formula  symmetry  case  functional  remark  result
cubic Ta (tantalum metal)  Im-3m, No. 229  Au_Ta at the 71° mixed 1/2⟨111⟩ dislocation, Burgers vector 1/2⟨111⟩, line along ⟨111⟩, glide plane (110), one defect per 8.5 Å of line  GGA-PBEsol  -  distance between Au and its closest neighboring atom in the bulk 2.86 Å; net charge on the gold atom from Löwdin population analysis, in the bulk 0.71 e
cubic Al (aluminum)  Fm-3m, No. 225  substitutional Au on the Al site at the 1/2⟨110⟩ 60° dislocation, Burgers vector 1/2⟨110⟩, line along ⟨110⟩, glide plane (111), one defect per 8.5 Å of line  GGA-PBEsol  -  nearest-neighbor distance of Au at the dislocation core 2.66 Å; Löwdin atomic charge of Au at the dislocation core 0.76 e; lowest-energy site to core center distance 4.5 Å; percentage excess in Voronoi volume at its preferred site in the pristine core -0.4 %
interstitial Au atom in amorphous hydrogenated silicon carbonitride, a-SiCN:H, containing 39 at.% H  -  charge +3, mean over cells' lowest sites  r²SCAN  this method missed its lab check; the glass is a bond-switching model; charge or spin leaves the guest in some cells  NN distance around Au 2.05 Å
cubic GaAs (gallium(III) arsenide)  F-43m, No. 216  Au substituting for Ga at the As core of the Lomer edge dislocation, Burgers vector 1/2⟨110⟩, line along ⟨110⟩, glide plane (001), core structure: 5/7 ring, one defect per 16.0 Å of line  r²SCAN  the crystal between the cell's cores is strongly sheared  d_NN(Au), bulk, q = -1 2.49 Å; Löwdin atomic charge on Au in the bulk (q = -1) 0.67 e; Hirshfeld-projected atomic moment of gold in the bulk for defect charge -1 0.20 μ_B